First-principles data

1. amorphous oxide with a metal composition of In:Ga:Zn = 1:3:2, O atom (bonded to 2 Ga and 1 Zn; 3.17 Å from the defect) at an O vacancy holding one H (charge +1; as H on metal; the missing O was bonded to 2 Ga and 1 Zn; nearest metals Ga at 1.9 Å, Zn at 1.9 Å, Ga at 2.4 Å, Ga at 3.7 Å and Zn at 3.9 Å): r2SCAN (remark: such values missed their lab check; a learned potential made the glass) ¹⁷O QCC (C_Q) 4.75 MHz, quadrupole asymmetry parameter η 0.20
2. the gas-phase reaction GeI4 + H2S → GeI3(SH) + HI: ωB97M(2)//PBE0-D3(BJ) (remark: not checked against measurements) enthalpy of reaction at 298 K 32.6 kJ/mol
3. gallium mononitride, Si at the N position, net spin 0 μB at charge +3 and 1 μB at charge +2: HSE06 (remark: it has rearranged away from the named sites; one charge is never the lowest (negative U); the same atoms are lower as another defect) mass-weighted lattice relaxation ΔQ between the +3 and +2 charge states 2.87 amu^½ Å, maximum ionic displacement between the +3 and +2 charge states 0.19 Å
4. gas-phase dissociative ionization e⁻ + Ir(MeCp)(cod) → Ir(MeCp)⁺ + cod + 2 e⁻, cod: 1,5-cyclooctadiene: r2SCAN-D4//ωB97X-D3(BJ) (remark: not checked against measurements) thermochemical threshold at 0 K 11.66 eV
5. adsorbate-free W(110), C atom (in C4H4; bonded to H and 2 C, and to 2 W of the surface) of reacted thiophene (split into C4H4 (on W) and S (on W)), coverage 0.88 per nm²: r2SCAN+rVV10 (remark: other products may be lower) C–H bond length 1.09 Å, internuclear distance of the carbon-carbon bond 1.44 Å, d_min(C_ads–W_surf) 2.63 Å, longest adsorbate–surface C–W bond 2.65 Å, vertical position with respect to the top non-H surface atom prior to adsorption 2.3 Å
6. a single Cu adatom on Rh(111): r2SCAN+rVV10 (remark: this method missed its lab check on metal adatoms; the slab's magnetism may be an artefact) adatom binding energy relative to the free atom (negative = bound) -3.449 eV
7. SiH2Cl2 surface species on NiSi(010) with Ni and Si in the outermost layer (axis lengths b < a < c): rev-vdW-DF2 change in zero-point energy upon adsorption -0.02 eV, net Bader charge of the adsorbate -0.16 e, work function shift on adsorption at 1 adsorbate per 1.16 nm² 0.22 eV, top harmonic vibrational frequency of the adsorbed species 1532 cm-1
8. Ni2Si thermal ALD (NiCl2 → SiCl4 → H2) on Ni-terminated delta-Ni2Si(100) (b < a < c), doses: 10 Pa for 2 s then 100 Pa for 10 s then 100 Pa for 10 s, with 5 s purges: a mean-field microkinetic model on optB88-vdW//rev-vdW-DF2 (worse than guessing on published processes) (remark: this model missed its lab check; growth from the precursor alone may be false; unlimited, CVD-like growth from an endless supply of gas, off the film's composition) net number of Ni atoms deposited per unit area per cycle at 400 °C 5.6 atoms/nm², net number of Si atoms deposited per unit area per cycle at 400 °C 0.076 atoms/nm²
9. single Na atom on unsupported 1H-phase TaS2 monolayer with one substitutional O at an upper-face S site, where it lands from above: rev-vdW-DF2 net atomic charge of Na from Bader analysis 0.90 e, Hirshfeld atomic spin moment, Na 0.00 Bohr magnetons, total spin magnetic moment 0 Bohr magnetons, closest Na–O distance 2.26 Å, closest Na–S distance 2.87 Å, closest Na–Ta distance 3.52 Å
10. SiO2 on Si0.75Ge0.25(001) strained to Si, Si dangling bond (backed by two Si and one Ge, a centre of the Pb family) near the interface, 0.9 Å into the Si0.75Ge0.25 from interface 1, total charge 0, reaction: Si• + H2 → Si-H + H: LC-ωPBE (remark: one path at one site in one model; the released atom ends up bonded, not free; the same calculation in HSE06 missed its lab check) forward reaction barrier 0.99 eV
11. post-reactive complex in the gas-phase abstraction reaction of MoOCl4 with CH3 to give MoOCl3 and CH3Cl, doublet: ωB97M-V//ωB97X-D3(BJ) (remark: not checked against measurements) enthalpy change from the free reactants at 298 K -223.2 kJ/mol
12. InGaZnO4 (amorphous, low density, 4.75 g/cm³), O atom (bonded to 2 In and 1 Ga; 2.95 Å from the defect) at interstitial H (charge -1; as a hydroxyl; nearest metals Zn at 2.4 Å, In at 2.7 Å, In at 2.8 Å, Zn at 2.9 Å and In at 2.9 Å): HSE06 on r2SCAN geometries (remark: such values missed their lab check; a learned potential made the glass; metals trap two of the electrons, and in HSE06 such forms are almost never as stable as charge +1; includes a lasting rearrangement of the glass) ¹⁷O QCC (C_Q) 5.50 MHz
13. hydrogen interstitial defect in a-In-Ga-O, In/Ga = 1/2, 180-atom sample no. 3, Fermi level at the conduction band minimum, against ½H2: r2SCAN (remark: a learned potential made the glass; the activation energy is too high, to judge by measurements) E_form,min + E_mig (long-range), charge +1 0.23 eV
14. a regular As-As bond near the interface of Al2O3 on As-terminated In0.5Ga0.5As(001), 1.2 Å into the In0.5Ga0.5As from interface 1, the upper As-terminated (001) face of In0.5Ga0.5As against Al2O3, total charge 0, reaction: among the atoms of As-As + H2, a step that breaks As-As and H-H and forms As-H and As-H: r2SCAN+rVV10 (remark: one path at one site in one model; a more direct path may be much lower; not checked against measurements) E_TS − E(site⁰) − E(H2, gas) 1.08 eV
15. amorphous oxide with a metal composition of In:Ga:Zn = 3:1:1, O atom (bonded to 3 In and 1 Zn at 2.01 to 2.28 Å), defect-free, quenched sample 3: LAK on r2SCAN geometries (remark: such values missed their lab check; a learned potential made the glass) ¹⁷O QCC (C_Q) -2.86 MHz
16. gas-phase reaction Ge(iPr)4 → GeH(iPr)3 + propene: r2SCAN-D4//PBE0-D3(BJ) (remark: not checked against measurements) ΔH‡ (298 K), one step 355.0 kJ/mol
17. amorphous Al2O3 with 7.2 × 10¹⁴ F atoms/cm², etch step *AlF2 + *O + HF(g) + H2O(g) → *AlF2-F + *O-H + H2O(g) (HF splitting its H-F bond over AlF2 and O, with H2O as the proton's relay), at a site with one Al that starts bonded to F at 1.65, F at 1.72, O at 1.79 and O at 1.82 Å, 1.11 nm² cell: RPBE//r2SCAN+rVV10 (remark: not checked against measurements; a better way to the gas may need less; one patch of a glass that a learned potential made; one site of one small amorphous model; other bonds change too; the surface is metastable, as it has a lower form) desorption energy of the gas-phase product 0.16 eV
18. Al(CH3)3Cl adsorbed on Mo(321): r2SCAN+rVV10//rev-vdW-DF2 (remark: the same calculation in rev-vdW-DF2 missed its lab check; some starts fell apart, so it may be short-lived) formation energy relative to Al(s), CH4(g), HCl(g) and H2(g) -1.83 eV
19. substitutional S on the Se site in freestanding 1T-PtSe2 monolayer: HSE06 q at E_F = E_VBM + E_g/2 0.00 e, only thermodynamically stable charge state 0.00 e
20. C in Fd-3m, Rh on C's site, in the growth that favours it most, with chemical potentials relative to the elements of 0 eV for Rh and 0.12 eV for C: r2SCAN with HSE06 band edges (remark: not converged with the cell's size; not checked against measurements) formation energy in the +1 charge state with the Fermi level at the valence band maximum 7.13 eV, formation energy in the 0 charge state with the Fermi level at the valence band maximum 10.20 eV, formation energy in the -1 charge state with the Fermi level at the valence band maximum 14.54 eV, formation energy in the -2 charge state with the Fermi level at the valence band maximum 20.48 eV, defect formation energy with E_F halfway between the VBM and CBM 9.78 eV
21. gaseous CrBr⁻, septet, anion of: chromium monobromide: ωB97X-D3(BJ) (remark: a ground state's spin is unsure) zero-point energy 0.011 eV, vibrational wavenumber in the harmonic approximation 182 cm-1
22. WOF4* + H* → WOF3* + HF* on Si-terminated tetragonal WSi2(112): r2SCAN+rVV10//rev-vdW-DF2 (remark: the same calculation in rev-vdW-DF2 missed its lab check) reaction barrier referenced to the separately adsorbed reactants 1.60 eV
23. aqueous-phase conversion of [SiF3(OH)2]⁻ to [SiF4(OH)]⁻ by HF with release of H2O: PBE0-D3(BJ)/SMD//B3LYP-D4 with no outer waters (remark: not checked against measurements, and ωB97M-V/SMD's mean absolute error on binding constants is 8.1 log units) log10(K_eq) at T = 25 °C 6.7
24. In2O3 in the Ia-3 structure with 3.12% substitution of In by Ge (9.5×10²⁰ cm⁻³), periodic array of neutral dopants, site beside 6 O, at the undoped r2SCAN lattice, site symmetry -3, no spin-orbit coupling: r2SCAN (remark: not checked against measurements; another form is close in energy, and other methods may prefer it) doped-to-undoped band velocity ratio at the Fermi surface, corrected for supercell band folding 0.99, spectral weight of the band crossing E_F after unfolding 97 %, Ge character of the band at the Fermi surface 2.3 %, fraction of the band on the replaced host atom prior to doping, at the Fermi surface 1.8 %
25. BuNH2 adsorbed on Si0.5Ge0.5(100)-(2×1), with one H on each dimer atom, coverage 0.82 per nm², intact: r2SCAN+rVV10 (remark: one random arrangement of the alloy) net Bader charge of the adsorbate 0.00 e, vacuum energy level shift on adsorption -0.41 eV
26. bare AlN (10-10) substrate, O atom (bonded to Mo, and to Al of the surface) of intact adsorbed MoO2Cl2, coverage 1.08 per nm²: PBEsol ΔSCF on r2SCAN+rVV10 geometries (remark: not checked against measurements; partly dissociated, with a bond stretched by over 18%; at best metastable, as a reacted form is lower; less sure, as electrons probably drifted into a level that the hole pulls down) O 1s CLS vs. Mo-bonded O in gas-phase MoO2Cl2 -2.17 eV
27. interstitial oxygen in amorphous indium gallium zinc oxide (In:Ga:Zn = 3:1:2), at a site where it rests at charge 0 as a peroxide ion, with O bonded to In at 2.15 Å, In at 2.17 Å, and O bonded to Zn at 2.00 Å, In at 2.26 Å, Fermi level at the conduction band minimum, against ½O2: DD-PBE0 (remark: a learned potential made the glass; not checked against measurements, and a related check on crystals missed; one site in one model) formation energy at charge 0 1.20 eV, formation energy at charge -2 -1.23 eV
28. TaB in Cmcm: PBEsol (remark: not checked against measurements) specific Sharvin conductance, (111) plane 0.508 ×10¹⁵ S/m², ⟨G/A⟩ in the ballistic limit, averaged over all plane normals 0.530 ×10¹⁵ S/m²
29. tetragonal (P42/nmc) HfO2 with Ba on 3.12% of the cation sites and compensating vacancies on 1.56% of the O sites, clamped to the polar phase's (111) plane at +1% biaxial strain, in its own lowest orientation, one quasi-random Hf31BaO63 cell: r2SCAN+rVV10 (remark: the tetragonal cell is distorted, and is tetragonal only on average) density 10.345 g cm⁻³, effective frequency of the polar phonons 239 cm-1
30. gas-phase reaction HfMe4 + H2S → HfMe3(SH) + CH4: transition-state theory on CCSD(T)//PBE0-D3(BJ) (remark: not checked against measurements; the barrier from the reactants' complex may be much higher) log10 of the pseudo-first-order rate constant in s⁻¹ at 100 Pa of co-reactant and 200 °C 0.0, log10 of the pseudo-first-order rate constant in s⁻¹ at 100 Pa of co-reactant and 300 °C 0.6, log10 of the pseudo-first-order rate constant in s⁻¹ at 100 Pa of co-reactant and 400 °C 1.0
31. Pt(CO)⁺ formation from gas-phase PtBr(CO) (e⁻ + PtBr(CO) → Pt(CO)⁺ + Br + 2e⁻): ωB97M-V//ωB97X-D3(BJ) (remark: not checked against measurements) thermochemical threshold at 0 K 11.62 eV
32. C at an interstitial site near the interface between (11-20)-oriented 4H-SiC and its SiO2 overlayer, 6.4 Å into the 4H-SiC from interface 1, bonded to 1 C + 2 Si at charge +2, bonded to 1 C + 3 Si at charge -2, Fermi level at the VBM of 4H-SiC, against graphite: HSE06 (remark: one site in one model; not checked against measurements) formation energy of the defect with charge q = +2 4.08 eV, formation energy of the defect with charge q = +1 4.97 eV, formation energy of the defect with charge q = 0 6.58 eV, formation energy of the defect with charge q = -1 8.98 eV, formation energy of the defect with charge q = -2 11.76 eV